Task: estimate the r2SCAN result for Sr3Ag3Au8 (space group Immm).
Answer: E_form -0.52 eV/atom

Q: What does r2SCAN+rVV10 give for SrCa3Se4 (space group Cmmm)?
A: The E_form is -2.34 eV/atom.

Task: estimate the r2SCAN+rVV10 result for ZnBrF (space group P21/c).
Answer: E_form -1.72 eV/atom

Q: What does r2SCAN+rVV10 give for Ag2AuAsTe4 (space group P2/m)?
A: The E_form is -0.03 eV/atom.

Task: estimate the r2SCAN result for Nb9Pt4Ge (space group I4/mcm).
Answer: E_form -0.54 eV/atom

Q: What does r2SCAN give for YSc3Ir4 (space group P4/mmm)?
A: The E_form is -1.02 eV/atom.

Q: What does r2SCAN give for Ba3La2(CO3)5F2 (space group C2/m)?
A: The E_form is -2.68 eV/atom.

Task: estimate the r2SCAN+rVV10 result for BaSrCuAl (space group R3m).
Answer: E_form -0.11 eV/atom

Q: What does r2SCAN give for Y3Cu4Ga4 (space group Immm)?
A: The E_form is -0.50 eV/atom.

Q: What does r2SCAN+U+rVV10 give for C2H10MoN2O10S2 (space group C2/c)?
A: The E_form is -1.01 eV/atom.

Q: What does r2SCAN give for Pd7Cu4Sn (space group P-3m1)?
A: The E_form is -0.18 eV/atom.

Task: estimate the r2SCAN+rVV10 result for Ca6Bi2AsP (space group P21/c).
Answer: E_form -1.22 eV/atom